We ran HSE06 (partly with r²SCAN force constants) + T-matrix and Boltzmann transport on Zn on Si's site in 4H-SiC in P63mc (4H polytype, hexagonal (h) Si site, neutral, 2 unpaired electrons, 1e20 defects/cm³, 300 K, relaxation-time approximation) (remark: the same calculation in r2SCAN missed its lab check; leaves out scattering by the defect's spin or reorientation; rough, as its electronic state depends on the k-points) and found that its frequency at which the cumulative κ_L reaches 50% of its total is 2.4 THz and its phonon mean free path (MFP) at which cumulative κ reaches 50% of the total is 2300 nm.
When the O interstitial (O_i) in zinc-blende boron arsenide (defect charge q = 0, n_def = 1 × 10^20 cm^-3, T = 300 K, RTA solution) is calculated with HSE06 (partly with r²SCAN force constants) + T-matrix and Boltzmann transport (remark: the same calculation in r2SCAN missed its lab check; from a small supercell, whose images affect the defect strongly; rough, as an atom is too loosely held to be harmonic), the frequency at which the cumulative κ_L reaches 50% of its total is 3.7 THz and the phonon mean free path (MFP) at which cumulative κ reaches 50% of the total is 330 nm.
When C on the N site (CN) in β-silicon nitride (2c (on the threefold axis) N site, neutral, 1 unpaired electron, 1e20 defects/cm³, 300 K, relaxation-time approximation) is calculated with HSE06 (partly with r²SCAN force constants) + T-matrix and Boltzmann transport (remark: the same calculation in r2SCAN missed its lab check; leaves out scattering by the defect's spin or reorientation; this method makes the pure crystal's conductivity far too high), the frequency at which the cumulative κ_L reaches 50% of its total is 4.7 THz and the phonon mean free path (MFP) at which cumulative κ reaches 50% of the total is 270 nm.
We ran r²SCAN + Boltzmann transport (3- and 4-phonon and isotope scattering) on ZnTe in F-43m (300 K, relaxation-time approximation) and found that its frequency at which the cumulative κ_L reaches 10% of its total is 0.52 THz, its frequency at which the cumulative κ_L reaches 50% of its total is 1.0 THz and its frequency at which the cumulative κ_L reaches 90% of its total is 2.4 THz.
When O on the As site (OAs) in zinc-blende gallium arsenide (uncharged, unpaired electrons: 1, O shifted off its ideal site, 1E20 defects per cm³, temperature 300 K, relaxation-time approx.) is calculated with PBEsol (partly with r²SCAN force constants) + T-matrix and Boltzmann transport (remark: the same calculation in r2SCAN missed its lab check; leaves out scattering by the defect's spin or reorientation; rough, as it relaxed to another structure than r2SCAN's; that move may be an artifact of one k-point), the frequency at which the cumulative κ_L reaches 50% of its total is 1.4 THz and the phonon mean free path (MFP) at which cumulative κ reaches 50% of the total is 200 nm.
When vanadium on the Hf site in monoclinic hafnium oxide (charge state +1, free-carrier scattering neglected, defect concentration 1 × 10²⁰ cm⁻³, T = 300 K, RTA) is calculated with HSE06 (partly with r²SCAN force constants) + T-matrix and Boltzmann transport (remark: the same calculation in r2SCAN missed its lab check on dopants that give free carriers; the defect's scattering is probably a little low; the host's anharmonic force constants fit less well than usual), the frequency at which the cumulative κ_L reaches 50% of its total is 2.2 THz and the phonon mean free path (MFP) at which cumulative κ reaches 50% of the total is 25 nm.
When S on the P site (SP) in ZB indium phosphide (charge state +1, free-carrier scattering neglected, defect concentration 1 × 10²⁰ cm⁻³, T = 300 K, RTA) is calculated with HSE06 (partly with r²SCAN force constants) + T-matrix and Boltzmann transport (remark: the same calculation in r2SCAN missed its lab check on dopants that give free carriers; the defect's scattering is probably a little low), the frequency at which the cumulative κ_L reaches 50% of its total is 1.4 THz and the phonon mean free path (MFP) at which cumulative κ reaches 50% of the total is 570 nm.
When Ge on the Al site (GeAl) in zinc-blende aluminum phosphide (charge state +1, free-carrier scattering neglected, defect concentration 1 × 10²⁰ cm⁻³, T = 300 K, RTA) is calculated with HSE06 (partly with r²SCAN force constants) + T-matrix and Boltzmann transport (remark: the same calculation in r2SCAN missed its lab check on dopants that give free carriers; the defect's scattering is probably a little low), the frequency at which the cumulative κ_L reaches 50% of its total is 2.6 THz and the phonon mean free path (MFP) at which cumulative κ reaches 50% of the total is 190 nm.
When Ru on C's site in C in Fd-3m (neutral, 1e20 defects/cm³, 300 K, relaxation-time approximation) is calculated with PBEsol (partly with r²SCAN force constants) + T-matrix and Boltzmann transport (remark: the same calculation in r2SCAN missed its lab check; from a small supercell, whose images affect the defect strongly), the frequency at which the cumulative κ_L reaches 50% of its total is 12 THz and the phonon mean free path (MFP) at which cumulative κ reaches 50% of the total is 150 nm.
When the As interstitial (As_i) in zinc-blende boron nitride (charge state -1, free-carrier scattering neglected, defect concentration 1 × 10²⁰ cm⁻³, T = 300 K, RTA) is calculated with PBEsol (partly with r²SCAN force constants) + T-matrix and Boltzmann transport (remark: the same calculation in r2SCAN missed its lab check on dopants that give free carriers; the defect's scattering is probably a little low; from a small supercell, whose images affect the defect strongly), the frequency at which the cumulative κ_L reaches 50% of its total is 5.7 THz and the phonon mean free path (MFP) at which cumulative κ reaches 50% of the total is 140 nm.
When P on the O site (PO) in B1 magnesium oxide (charge state -1, free-carrier scattering neglected, defect concentration 1 × 10²⁰ cm⁻³, T = 300 K, RTA) is calculated with r²SCAN + T-matrix and Boltzmann transport (remark: this method missed its lab check on dopants that give free carriers; the defect's scattering is probably a little low), the frequency at which the cumulative κ_L reaches 50% of its total is 5.0 THz and the phonon mean free path (MFP) at which cumulative κ reaches 50% of the total is 37 nm.
When Li on Al's site in wurtzite AlN in P63mc (charge -2, no free-carrier scattering, 1e20 defects/cm³, 300 K, relaxation-time approximation) is calculated with HSE06 (partly with r²SCAN force constants) + T-matrix and Boltzmann transport (remark: the same calculation in r2SCAN missed its lab check on dopants that give free carriers; the defect's scattering is probably a little low), the frequency at which the cumulative κ_L reaches 50% of its total is 4.1 THz and the phonon mean free path (MFP) at which cumulative κ reaches 50% of the total is 420 nm.
When La on the Al site (LaAl) in corundum (alumina) (neutral, La relaxed off-center, defect concentration 1 × 10²⁰ cm⁻³, 300 K, RTA) is calculated with HSE06 (partly with r²SCAN force constants) + T-matrix and Boltzmann transport (remark: the same calculation in r2SCAN missed its lab check; may not be converged in the phonon mesh), the frequency at which the cumulative κ_L reaches 50% of its total is 4.9 THz and the phonon mean free path (MFP) at which cumulative κ reaches 50% of the total is 34 nm.
We ran PBEsol (partly with r²SCAN force constants) + T-matrix and Boltzmann transport on the H interstitial (H_i) in baddeleyite (zirconia) (charge state +1, free-carrier scattering neglected, defect concentration 1 × 10²⁰ cm⁻³, T = 300 K, RTA) (remark: the same calculation in r2SCAN missed its lab check on dopants that give free carriers; the defect's scattering is probably a little low; the host's anharmonic force constants fit less well than usual) and found that its frequency at which the cumulative κ_L reaches 50% of its total is 2.8 THz and its phonon mean free path (MFP) at which cumulative κ reaches 50% of the total is 28 nm.
We ran r²SCAN + T-matrix and Boltzmann transport on the Mg interstitial (Mg_i) in cubic gallium phosphide (charge state +2, free-carrier scattering neglected, defect concentration 1 × 10²⁰ cm⁻³, T = 300 K, RTA) (remark: this method missed its lab check on dopants that give free carriers; the defect's scattering is probably a little low) and found that its frequency at which the cumulative κ_L reaches 50% of its total is 1.7 THz and its phonon mean free path (MFP) at which cumulative κ reaches 50% of the total is 720 nm.
We ran r²SCAN + T-matrix and Boltzmann transport on As on the Sn site (AsSn) in tetragonal rutile tin dioxide (charge state +1, free-carrier scattering neglected, defect concentration 1 × 10²⁰ cm⁻³, T = 300 K, RTA) (remark: this method missed its lab check on dopants that give free carriers; the defect's scattering is probably a little low) and found that its frequency at which the cumulative κ_L reaches 50% of its total is 2.7 THz and its phonon mean free path (MFP) at which cumulative κ reaches 50% of the total is 87 nm.
We ran HSE06 (partly with r²SCAN force constants) + T-matrix and Boltzmann transport on Sn on the Al site (SnAl) in cubic aluminum arsenide (charge state +1, free-carrier scattering neglected, defect concentration 1 × 10²⁰ cm⁻³, T = 300 K, RTA) (remark: the same calculation in r2SCAN missed its lab check on dopants that give free carriers; the defect's scattering is probably a little low) and found that its frequency at which the cumulative κ_L reaches 50% of its total is 2.1 THz and its phonon mean free path (MFP) at which cumulative κ reaches 50% of the total is 140 nm.
When Re on Ge's site in zinc-blende GeSi in F-43m (ordered model, charge -1, no free-carrier scattering, 1e20 defects/cm³, 300 K, relaxation-time approximation) is calculated with PBEsol (partly with r²SCAN force constants) + T-matrix and Boltzmann transport (remark: the same calculation in r2SCAN missed its lab check on dopants that give free carriers; the real, disordered material conducts heat much less well), the frequency at which the cumulative κ_L reaches 50% of its total is 1.3 THz and the phonon mean free path (MFP) at which cumulative κ reaches 50% of the total is 570 nm.
We ran HSE06 (partly with r²SCAN force constants) + T-matrix and Boltzmann transport on the Li interstitial (Li_i) in alpha-gallium oxide in R-3c (charge state +1, free-carrier scattering neglected, defect concentration 1 × 10²⁰ cm⁻³, T = 300 K, RTA) (remark: the same calculation in r2SCAN missed its lab check on dopants that give free carriers; the defect's scattering is probably a little low) and found that its frequency at which the cumulative κ_L reaches 50% of its total is 2.5 THz and its phonon mean free path (MFP) at which cumulative κ reaches 50% of the total is 61 nm.
When La on In's site in bixbyite In2O3 in Ia-3 (C2-symmetric In site, neutral, 1e20 defects/cm³, 300 K, relaxation-time approximation) is calculated with PBEsol (partly with r²SCAN force constants) + T-matrix and Boltzmann transport (remark: the same calculation in r2SCAN missed its lab check), the frequency at which the cumulative κ_L reaches 50% of its total is 1.3 THz and the phonon mean free path (MFP) at which cumulative κ reaches 50% of the total is 110 nm.
We ran HSE06 (partly with r²SCAN force constants) + T-matrix and Boltzmann transport on Pt on Ge's site in diamond-cubic Ge in Fd-3m (neutral, 1e20 defects/cm³, 300 K, relaxation-time approximation) (remark: the same calculation in r2SCAN missed its lab check; rough, as its electronic state depends on the k-points; rough, as an atom is too loosely held to be harmonic; the force constants are rough) and found that its frequency at which the cumulative κ_L reaches 50% of its total is 2.8 THz and its phonon mean free path (MFP) at which cumulative κ reaches 50% of the total is 35 nm.
When S on Si's site in diamond cubic Si in Fd-3m (charge +2, no free-carrier scattering, 1e20 defects/cm³, 300 K, relaxation-time approximation) is calculated with HSE06 (partly with r²SCAN force constants) + T-matrix and Boltzmann transport (remark: the same calculation in r2SCAN missed its lab check on dopants that give free carriers; from a small supercell, whose images affect the defect strongly), the frequency at which the cumulative κ_L reaches 50% of its total is 2.1 THz and the phonon mean free path (MFP) at which cumulative κ reaches 50% of the total is 1100 nm.
When O on the P site (OP) in cubic boron phosphide (neutral charge state, 1 unpaired electron, defect concentration 1 × 10²⁰ cm⁻³, T = 300 K, RTA) is calculated with HSE06 (partly with r²SCAN force constants) + T-matrix and Boltzmann transport (remark: the same calculation in r2SCAN missed its lab check; leaves out scattering by the defect's spin or reorientation; from a small supercell, whose images affect the defect strongly), the frequency at which the cumulative κ_L reaches 50% of its total is 4.1 THz and the phonon mean free path (MFP) at which cumulative κ reaches 50% of the total is 650 nm.